Simulation summary

single Co adatom on fcc Co(111)
functional: RPBE
shortest distance to an Co atom at the transition state of the lowest-barrier hop: 2.23 angstrom
Δz from the clean surface's topmost atom, at the saddle point of the hop with the lowest activation energy: 1.74 angstrom
q$_{Bader}$ at the saddle point of the easiest hop: 0.06 e
magnitude of the adatom's Hirshfeld magnetic moment (spin only) at the easiest hop's transition state: 2.18 μ_B

Ru adatom on pseudomorphic 2 ML Co/Rh(111)
functional: DFT-PBEsol
remark: it's partly embedded in the top layer; functionals disagree on its spin; the added element's arrangement is assumed
nearest Co neighbor distance at the minimum-energy binding site: 2.26 angstrom
adatom height at the lowest-energy site, relative to the outermost atom of the clean surface: 0.85 angstrom
Bader charge at the preferred adsorption site: -0.19 e
absolute value of the Hirshfeld-projected spin moment on the adatom, most stable site: 0.94 μ_B